CHOH adsorbed on Mo(110) with an F precoverage of 7.1 nm⁻², cell cross-section 1.12 nm^2; rev-vdW-DF2 (remark: the layer rearranges into a higher form than its reference, and a lower one may exist); d(C_ads–Mo_surf), shortest 2.11 Å; d(O_ads–Mo_surf), shortest 2.21 Å; adsorbate C–H bond length 1.10 Å; adsorbate C–O bond length 1.58 Å; adsorbate O–H bond length 0.98 Å